Calculated properties

Ge2Sb2STe4 (R3m, No. 160)
functional: vdW-DF-C09
average volume per atom: 29.0 Å³/atom

AgZnVO4 (P4122)
functional: PBE+U
a: 6.308 Å
c lattice constant: 8.423 Å